At the PBEsol level, the (11-20) surface of NaNiO6I [P312] (7.4 Å film) shows a largest spin moment on one atom of 0.860 μB.

According to HSE06, a Re atom occupying a Lu lattice site in lutetium orthovanadate [C2/c] (1 in 4) (remark: doubtful: two programs disagree under PBEsol) has a largest spin moment on one atom of 1.729 μB.

According to TASK, KFeAgF6 [C2] has a largest spin moment on one atom of 4.343 μB.

At the r2SCAN level, the (11-20) LaMnSbO6 surface [P312] (10.2 Å film) shows a largest spin moment on one atom of 2.632 μB.

According to PBEsol+U, the (001) CoVO4 surface [C2/m] (5.9 Å film) has a largest spin moment on one atom of 2.595 μB.

At the PBEsol+D3(BJ) level, Hg3Zn12S3As2Se10 [Cm] (middle pair) shows a largest spin moment on one atom of 0.000 μB.

At the PBEsol level, a N atom occupying an O lattice site in Cs2OsO2F4 [I4/mmm] (1 in 8) (remark: doubtful: two programs disagree under PBEsol) shows a largest spin moment on one atom of 0.712 μB.

According to r2SCAN, an Ir atom occupying a Pb lattice site in tetragonal lead titanium oxide (1 in 8) (remark: doubtful: the run may have ended in a false, metastable or unconverged electronic or spin state) has a largest spin moment on one atom of 0.580 μB.